Relaxed structures from a DFT study of an O vacancy near the interface of Al2SiO5 on GaN(0001)

They can include metastable forms and reference structures, such as a clean host or a free molecule. Learned potentials proposed many of the starting structures, and made any amorphous part.

A periodic cell (Al60Ga150H8N150O151Si30, charge +2), relaxed in HSE06:
549
Lattice="11.037 11.47 0 -11.92 11.47 0 0.5053 -0.5656 23.5528" pbc="T T T"
N 0.443 1.654 0.045
N -1.169 7.844 0.03
N -4.233 8.607 0.024
N -10.495 10.134 0.044
N 1.009 10.147 0.027
N -8.34 12.389 0.013
N 2.669 3.94 0.053
N -3.423 5.554 0.091
N 7.203 8.646 0.07
N -2.095 10.872 0.069
N 9.362 10.877 0.105
N 3.139 12.415 0.07
N 0.022 13.139 0.064
N 2.239 15.449 0.111
N -3.864 17.038 0.086
N -1.669 19.321 0.065
Ga -7.833 7.534 0.537
Ga 3.653 7.581 0.494
Ga -3.469 12.197 0.506
Ga -6.544 12.967 0.487
Ga -4.351 15.207 0.547
Ga -7.444 15.976 0.53
Ga -0.819 2.999 0.624
Ga 1.397 5.253 0.605
Ga -1.619 5.992 0.6
Ga -4.787 6.839 0.635
Ga 0.602 8.353 0.64
Ga -5.629 9.838 0.553
Ga 5.849 9.903 0.604
Ga -8.662 10.541 0.582
Ga 2.816 10.591 0.622
Ga 7.995 12.188 0.57
Ga 4.935 12.954 0.588
Ga 7.104 15.203 0.568
Ga 4.05 15.985 0.608
Ga -2.059 17.488 0.627
Ga -5.236 18.322 0.603
Ga -2.547 9.089 0.715
Ga -0.336 11.392 0.717
Ga -9.697 13.636 0.677
Ga 1.79 13.677 0.713
Ga -1.247 14.48 0.651
Ga 0.961 16.779 0.651
Ga 0.118 19.804 0.65
Ga -2.995 20.556 0.741
Ga -0.787 22.84 0.727
N -3.893 3.742 2.523
N 1.419 5.298 2.539
N -1.654 6.042 2.546
N -7.867 7.562 2.526
N 3.611 7.567 2.468
N -5.632 9.885 2.516
N -8.724 10.617 2.543
N -3.454 12.16 2.479
N 8.026 12.161 2.53
N -6.532 12.924 2.463
N 4.942 12.924 2.541
N -4.333 15.213 2.507
N -7.421 15.983 2.497
N -5.227 18.283 2.546
N -0.798 2.986 2.568
N -4.762 6.819 2.581
N 0.568 8.332 2.556
N -2.528 9.1 2.622
N 5.83 9.889 2.557
N 2.753 10.623 2.565
N -11.83 11.379 2.638
N -0.348 11.379 2.628
N -9.636 13.662 2.595
N 1.84 13.669 2.631
N -1.241 14.452 2.594
N 4.061 15.973 2.566
N 0.976 16.772 2.594
N -2.109 17.515 2.579
N 0.11 19.803 2.584
N -2.987 20.57 2.651
Ga -6.099 14.706 3.147
Ga 0.52 1.703 3.244
Ga -2.572 2.475 3.187
Ga 2.746 3.996 3.171
Ga -0.343 4.767 3.203
Ga -3.44 5.532 3.179
Ga -6.539 6.295 3.181
Ga 4.93 6.289 3.161
Ga 1.884 7.059 3.208
Ga -1.204 7.816 3.218
Ga -4.326 8.602 3.203
Ga 7.142 8.595 3.209
Ga -7.4 9.342 3.172
Ga 4.071 9.342 3.187
Ga -10.477 10.114 3.235
Ga 0.998 10.119 3.238
Ga -2.132 10.901 3.222
Ga 9.349 10.895 3.247
Ga -5.213 11.662 3.164
Ga 6.267 11.662 3.21
Ga -8.282 12.394 3.189
Ga 3.187 12.404 3.228
Ga -3.019 13.942 3.176
Ga 5.382 14.71 3.195
Ga 2.298 15.475 3.212
Ga -0.789 16.241 3.222
Ga -3.889 16.999 3.173
Ga 1.436 18.54 3.237
Ga -1.653 19.289 3.241
Ga 0.075 13.176 3.258
N -2.556 2.47 5.135
N 2.74 3.993 5.125
N -0.334 4.762 5.14
N -3.431 5.53 5.13
N -6.536 6.296 5.133
N 4.935 6.292 5.112
N 1.87 7.062 5.146
N -4.323 8.602 5.149
N 4.062 9.345 5.141
N -7.407 9.355 5.134
N -5.206 11.658 5.123
N -8.292 12.406 5.145
N -3.004 13.938 5.128
N -6.097 14.708 5.105
N 5.388 14.708 5.141
N -3.883 16.999 5.129
N 0.535 1.699 5.185
N -1.207 7.832 5.158
N 7.15 8.591 5.156
N -10.49 10.124 5.181
N 0.985 10.121 5.176
N -2.117 10.896 5.162
N 9.364 10.89 5.184
N 6.273 11.654 5.158
N 3.181 12.402 5.175
N 0.09 13.168 5.199
N 2.297 15.463 5.164
N -0.783 16.232 5.164
N 1.426 18.538 5.18
N -1.655 19.301 5.183
Ga 0.097 -0.087 5.832
Ga 2.309 2.214 5.803
Ga -0.791 2.981 5.783
Ga -3.882 3.743 5.77
Ga 4.501 4.51 5.766
Ga 1.432 5.272 5.78
Ga -1.66 6.04 5.765
Ga -4.772 6.808 5.762
Ga 6.7 6.799 5.765
Ga -7.837 7.576 5.798
Ga 3.635 7.565 5.798
Ga 0.559 8.34 5.815
Ga -2.554 9.104 5.783
Ga 8.92 9.098 5.801
Ga -5.652 9.873 5.787
Ga 5.823 9.863 5.794
Ga -8.723 10.622 5.816
Ga 2.749 10.618 5.827
Ga -0.35 11.382 5.829
Ga -3.444 12.164 5.79
Ga 8.042 12.164 5.802
Ga -6.532 12.931 5.772
Ga 4.944 12.931 5.793
Ga 1.861 13.684 5.823
Ga -1.241 14.45 5.791
Ga -4.332 15.211 5.76
Ga 4.064 15.988 5.783
Ga 0.985 16.747 5.799
Ga -2.11 17.509 5.777
Ga 0.112 19.816 5.83
N -0.783 2.98 7.725
N -3.88 3.737 7.716
N 4.493 4.51 7.718
N 1.435 5.276 7.723
N -1.647 6.043 7.702
N -4.777 6.805 7.708
N 6.697 6.795 7.712
N -7.834 7.573 7.743
N 3.634 7.558 7.74
N -2.549 9.101 7.73
N -5.655 9.874 7.741
N 5.818 9.866 7.743
N -3.43 12.162 7.738
N 8.055 12.161 7.747
N -6.538 12.937 7.721
N 4.935 12.939 7.734
N -1.229 14.448 7.74
N -4.326 15.206 7.714
N 4.059 15.987 7.731
N 0.991 16.749 7.745
N -2.094 17.51 7.719
N 0.088 -0.091 7.795
N 2.304 2.213 7.772
N 0.574 8.357 7.763
N 8.925 9.093 7.752
N -8.729 10.622 7.78
N 2.745 10.616 7.787
N -0.352 11.376 7.789
N 1.86 13.677 7.788
N 0.125 19.832 7.78
Ga -0.325 4.76 8.342
Ga -3.43 5.54 8.289
Ga -1.203 7.833 8.337
Ga -5.208 11.669 8.347
Ga 6.27 11.669 8.335
Ga -3.872 17.004 8.306
Ga 0.523 1.705 8.389
Ga -2.541 2.482 8.369
Ga 2.742 4.012 8.402
Ga -6.536 6.289 8.396
Ga 4.939 6.277 8.393
Ga 1.879 7.049 8.396
Ga -4.322 8.586 8.351
Ga 7.148 8.577 8.356
Ga -7.41 9.336 8.433
Ga 4.062 9.323 8.424
Ga -2.131 10.874 8.411
Ga 9.348 10.868 8.422
Ga -8.281 12.401 8.402
Ga 3.196 12.394 8.416
Ga 0.078 13.169 8.394
Ga -2.99 13.947 8.373
Ga -6.103 14.722 8.361
Ga 5.38 14.725 8.366
Ga 2.309 15.478 8.395
Ga -0.771 16.231 8.357
Ga 1.448 18.533 8.387
Ga -1.645 19.295 8.364
Ga -10.485 10.143 8.468
Ga 0.987 10.136 8.467
N -3.407 5.555 10.209
N -3.845 17.015 10.233
N -2.527 2.499 10.327
N -0.316 4.752 10.282
N 4.938 6.253 10.348
N 1.877 7.037 10.334
N -1.166 7.83 10.264
N -4.325 8.574 10.29
N 7.136 8.562 10.295
N -5.211 11.696 10.277
N 6.266 11.698 10.254
N -2.973 13.962 10.337
N -6.109 14.742 10.313
N 5.379 14.742 10.315
N -0.751 16.224 10.309
N 1.46 18.527 10.32
N -1.604 19.282 10.304
N 0.505 1.703 10.352
N 2.721 4.016 10.381
N -6.539 6.263 10.353
N -7.409 9.309 10.395
N 4.062 9.287 10.378
N -2.166 10.87 10.384
N 9.308 10.855 10.406
N -8.278 12.398 10.37
N 3.201 12.385 10.388
N 0.065 13.164 10.359
N 2.302 15.474 10.364
N -10.493 10.178 10.481
N 0.978 10.169 10.482
Ga -3.871 3.808 10.842
Ga -1.64 6.056 10.793
Ga 2.287 2.206 10.891
Ga -4.756 6.784 10.868
Ga 6.716 6.77 10.883
Ga 0.575 8.324 10.941
Ga -5.626 9.881 10.901
Ga 5.84 9.883 10.877
Ga 7.993 12.194 10.934
Ga -6.516 12.943 10.934
Ga 4.969 12.941 10.936
Ga 1.847 13.674 10.891
Ga -4.323 15.264 10.859
Ga 0.995 16.774 10.949
Ga -2.088 17.508 10.852
Ga 0.152 19.799 10.94
Ga -0.777 3.018 10.984
Ga 4.487 4.51 11.045
Ga 1.388 5.292 11.016
Ga -2.556 9.028 10.982
Ga 8.906 9.011 10.989
Ga -0.434 11.407 11.037
Ga 11.051 11.415 11.026
Ga -3.476 12.184 10.956
Ga -1.218 14.475 10.976
Ga 4.059 15.982 11.041
Ga -7.835 7.523 11.111
Ga 3.629 7.503 11.091
Ga -8.661 10.612 11.117
Ga 2.814 10.588 11.107
H -2.364 8.729 12.474
H -2.943 20.052 12.466
O -1.678 5.772 12.616
O -5.427 10.259 12.627
O 5.981 10.375 12.581
O -3.869 3.862 12.702
O -4.63 6.415 12.654
O -4.323 15.279 12.711
O -2.124 17.124 12.698
O -5.092 17.839 12.667
O 0.585 19.695 12.746
O 2.255 2.062 12.759
O 0.969 8.199 12.764
O -3.57 12.516 12.837
O 7.897 12.577 12.804
O -6.449 13.284 12.803
O 5.031 13.316 12.798
O 1.797 13.551 12.755
O -0.376 0.39 12.87
O -0.373 3.175 12.88
O 4.156 4.149 12.931
O 1.061 5.452 12.93
O 3.549 6.983 12.857
O 3.272 10.417 12.885
O -8.181 10.599 12.9
O -0.83 11.831 12.9
O -0.8 14.622 12.889
O 3.707 15.637 12.921
O 0.752 16.941 12.852
O 3.146 18.545 12.893
Al -3.233 5.464 13.442
Al -4.788 13.711 13.415
Al 6.685 13.764 13.401
Al 0.614 1.798 13.512
Al 0.179 13.233 13.521
Al -0.762 16.302 13.472
Al -3.721 16.889 13.507
Al -0.523 4.833 13.606
Al -8.036 13.721 13.592
Al 3.433 13.728 13.594
Al 2.124 6.631 13.745
Al 9.078 11.661 13.799
Al 1.723 18.137 13.78
O 8.149 10.111 13.94
Al -2.406 11.617 13.88
O -3.283 10.028 14.047
Si 6.466 10.103 14.049
Si -4.973 10.022 14.114
Al 6.357 7.058 14.248
Si 0.604 8.852 14.191
Si 0.143 20.312 14.173
Al -5.117 7.011 14.264
Si 2.869 10.816 14.371
Si -8.593 10.856 14.417
O -1.404 20.392 14.396
Si 4.269 4.781 14.452
O -10.1 10.205 14.499
O 1.304 10.28 14.45
Si 3.831 16.239 14.452
O -2.216 4.505 14.639
O -3.338 6.972 14.597
O 5.967 8.673 14.577
O -0.909 8.753 14.585
O 3.061 12.375 14.643
O -3.786 18.51 14.574
O -5.491 8.61 14.673
Al 8.856 8.637 14.744
O -8.406 12.431 14.752
O 5.134 17.043 14.841
O 5.509 5.665 14.854
Al -2.596 8.556 14.901
O -3.185 15.98 14.924
O 2.884 5.417 15.119
O 1.391 7.656 15.086
O 6.065 11.222 15.117
O -4.756 13.868 15.09
O 6.707 14.045 15.067
O -7.76 14.727 15.143
O 3.646 14.728 15.138
O 2.521 16.999 15.121
O 0.712 19.008 15.059
O 0.817 1.714 15.177
O -5.391 11.144 15.166
O 0.359 13.149 15.197
O -0.72 16.719 15.244
O 9.285 12.249 15.366
O -0.197 5.474 15.488
O -2.168 12.177 15.463
O 3.554 10.275 15.828
O -7.896 10.308 15.858
Si -2.123 16.226 16.033
Si -1.682 4.905 16.102
O 8.623 9.194 16.33
Al 0.482 6.857 16.412
Al -0.343 18.243 16.408
O -2.83 9.173 16.465
Si 6.249 13.933 16.55
Al 5.172 11.071 16.582
Al 0.636 12.224 16.563
Al -8.05 13.726 16.646
Si -5.162 13.919 16.588
Al 1.151 1.032 16.664
Al -6.252 11.011 16.652
Al 3.177 13.865 16.726
O 4.903 12.993 16.807
O -1.775 14.83 16.843
Al 2.62 4.801 16.902
O 0.815 10.509 16.936
O -6.471 12.921 16.862
O -1.453 3.55 16.983
O -2.2 6.12 16.968
O -10.671 10.736 16.96
Al 9.039 12.598 16.959
Al -2.379 12.802 17
O 1.352 14.971 16.96
Al 2.327 16.519 16.991
O -2.16 17.578 16.98
O 1.503 3.468 17.101
O -5.376 15.359 17.229
O 2.26 12.424 17.286
O 6.194 15.31 17.343
O -0.74 19.703 17.292
Al 2.688 10.62 17.406
Al -8.805 10.673 17.407
O -9.13 12.524 17.354
O 0.976 17.646 17.435
O 1.695 6.194 17.536
O -0.215 8.042 17.457
O -4.06 13.127 17.545
O 7.386 13.07 17.454
O 3.949 3.843 17.702
Si 8.146 9.639 17.742
O 6.537 10.056 17.661
Al -0.181 14.675 17.689
O -4.91 6.777 17.798
O 4.141 6.89 17.789
O -4.955 10.088 17.767
O 3.569 15.329 17.76
O 3.366 18.044 17.799
O -0.279 1.412 17.919
Al 0.017 3.266 17.881
Si -3.341 9.665 17.856
O -0.606 12.806 17.87
Si -0.042 20.951 17.932
O 6.826 6.729 18.007
Si 0.437 9.357 18.034
O 8.95 11.129 18.126
O -9.468 9.062 18.18
O -7.251 10.781 18.221
O 4.257 10.812 18.18
O -2.562 11.151 18.246
Al -3.211 6.716 18.278
O 2.071 9.024 18.307
Al -3.348 18.2 18.306
Al 1.879 18.789 18.496
Si -6.257 6.859 18.627
Al 2.644 7.336 18.556
Al -6.42 15.6 18.601
Si 5.443 7.035 18.721
Al 5.085 15.487 18.661
O 8.536 8.47 18.785
O -3.122 8.422 18.877
Al -6.039 10.043 19.236
O -0.267 10.122 19.227
Al 5.552 10.219 19.203
Al 7.031 13.15 19.233
O -0.566 15.485 19.173
O -0.702 21.633 19.206
Al -1.177 11.57 19.26
Al 10.268 11.562 19.251
O -2.982 16.779 19.327
O -0.282 4.062 19.422
O -2.763 5.35 19.415
O -6.577 8.28 19.38
Al -4.381 13.197 19.387
O 5.139 8.465 19.519
O -2.753 13.991 19.5
O -5.696 14.34 19.634
O 4.9 16.983 19.622
O -2.506 2.559 19.662
O 5.304 5.648 19.737
O 6.763 11.499 19.739
O 5.722 14.18 19.719
Si -2.104 15.516 19.695
Si -1.899 4.109 19.826
O -4.861 11.541 19.944
O 1.578 18.423 20.117
O 2.626 6.93 20.251
O -0.841 0.874 20.888
O -1.239 12.329 20.906
O -6.116 10.01 21.096
O 5.33 10.415 21.143
O 1.395 2.497 21.267
O 2.233 4.669 21.274
O -5.078 7.423 21.329
O -2.045 7.376 21.269
O 3.019 9.147 21.348
O -3.441 9.876 21.345
O -10.191 11.058 21.293
O 1.288 11.107 21.291
O -4.278 13.376 21.343
O 0.943 14.053 21.336
O -1.79 15.227 21.32
O -2.627 18.922 21.327
O -1.509 3.794 21.431
O 0.32 6.064 21.369
O 0.405 8.568 21.402
O -8.559 9.002 21.394
O 7.96 10.025 21.389
O 4.081 14.033 21.44
O -7.292 14.239 21.383
O 1.837 16.221 21.355
O -0.377 17.452 21.42
Al 0.362 4.085 21.469
Al -5.765 5.804 21.535
Al 5.907 5.826 21.501
Si 2.012 6.248 21.535
O 6.243 7.561 21.456
Al -6.859 8.414 21.501
Al 4.725 8.793 21.524
Si -4.728 10.822 21.476
Si 6.787 11.153 21.505
O 7.067 12.994 21.487
Al -2.493 13.575 21.526
Si -5.639 14.414 21.503
O 6.263 15.805 21.515
O -5.017 15.915 21.489
Si 2.038 17.838 21.532
O 3.651 18.119 21.515
O -0.227 20.092 21.468
Al -2.137 2.049 21.553
Si 5.699 14.291 21.571
Al -0.017 15.724 21.612
Al -3.547 8.154 21.672
Al 0.798 0.932 21.75
Al 3.018 3.179 21.769
Al 7.864 8.309 21.753
Si -9.974 9.556 21.825
Si 1.592 9.632 21.818
Al 0.375 12.47 21.764
Al 2.549 14.688 21.831
Si -0.595 7.382 21.856
Si -1.126 18.791 21.853
H -7.89 11.801 22.548
H -2.96 4.975 22.628
H 9.853 10.249 22.64
H -1.61 10.256 22.604
H 3.631 11.865 22.603
H -3.366 16.458 22.62
N 2.339 6.524 23.258
N -4.746 11.134 23.253
N -2.053 1.916 23.441
N 0.199 4.175 23.445
N 5.408 5.726 23.368
N 6.73 11.142 23.379
N -2.466 13.398 23.429
N 5.838 14.135 23.44
N -5.613 14.174 23.392
N 1.863 18.003 23.367
N -5.994 5.697 23.529
N -6.84 8.727 23.482
N 4.633 8.784 23.47
N -0.242 15.654 23.544
